DFT results

Q: What does r2SCAN meta-GGA give for the (1 1 0) facet of Fe-Ir-Ni compound Fe2Ir5Ni2 [C2/m] (10.6 Å thick film) (remark: not the ground state)?
A: The WF is 4.83 eV.

Q: What does GGA-PBEsol give for scheelite HfGeO4(1 0 1) (8.8 Å thick film)?
A: The E_surf is 1.70 J/m².

Q: What does DFT-LDA give for Sn3Si11C2 [P3m1] (remark: doubtful: it includes the strain energy of another functional's geometry)?
A: The formation enthalpy is 0.37 eV/atom.

Task: estimate the HSE06 hybrid DFT result for the neutral scandium vacancy in Sc-Pd-Ni compound ScPdNi4 [F-43m] (24 atoms/cell).
Answer: average DOS within approximately ±0.4 eV of the Fermi level 0.716 states/eV per atom

Task: estimate the CHGNet 0.3.0 (machine-learned potential) result for HfMnO4 (hafnium manganese oxide) [P2/c] (remark: not the ground state).
Answer: lowest optical phonon frequency at Γ (imaginary shown as negative) 93.07 cm⁻¹

Task: estimate the r²SCAN+SOC result for the neutral calcium vacancy in Ca-In-Sn compound CaIn6Sn [P4/mmm] (32 atoms/cell) (remark: doubtful).
Answer: average DOS within approximately ±0.4 eV of the Fermi level 0.416 states/eV per atom

Task: estimate the DFT-LDA result for a chromium atom occupying a germanium lattice site in GeCu2O4 [C2/c] (1 out of 4) (remark: doubtful: it includes the strain energy of another functional's geometry).
Answer: ΔE_sub -1.98 eV

Task: estimate the GGA-PBEsol result for the (110) surface of Mg4ZrZn5 [P4/mmm] (9.1 Å film).
Answer: average DOS within approximately ±0.2 eV of the Fermi level 0.458 states/eV per atom